DFT results

crystal & symmetry & system & method & result \\
\hline
SrScCu10 & P6/mmm & +3% uniaxial strain along [0001] & PET-OMat-S (machine-learned potential) & energy relative to the unstrained cell 5.147 meV/atom; uniaxial stress, positive in tension 3.705 GPa \\
Cu2ZnSnS4 & I-4 & -1% biaxial strain in the (001) plane & CHGNet 0.3.0 (machine-learned potential) & energy relative to the unstrained cell 0.395 meV/atom; mean in-plane stress, positive in tension -0.293 GPa \\
Al$_{8}$Co$_{3}$Ru$_{5}$ & Pmmm, orthorhombic & +2.25% [010]/[001] shear strain & PET-OMat-S (machine-learned potential) & energy relative to the unstrained cell 2.454 meV/atom; shear stress 2.701 GPa \\
B2 NiAl & Pm-3m & +4.5% shear strain between [110] and [001] & PET-OMAD-S (machine-learned potential) & energy relative to the unstrained cell 8.478 meV/atom; shear stress 5.152 GPa \\